1. lonsdaleite (C) (P63/mmc): rSCAN theoretical Eg 3.60 eV; vs expt.: C (phase not stated): band gap = 5.5 eV (indirect)
2. CrBaSb2 (I4/mmm, tetragonal), at p = 4 GPa: optB88-vdW density of states N(E) averaged over approximately EF ± 0.2 eV 0.705 states/eV per atom, largest on-site spin moment 3.107 μB
3. SiGe5N8 (Pm, monoclinic): HSE06@PBE theoretical direct gap Eg,dir 3.841 eV
4. hcp Ni: PW91 magnetic moment per atom 0.66 μB per atom; vs expt.: Ni (fcc, Fm-3m): saturation moment per atom = 0.61 μB (0 K)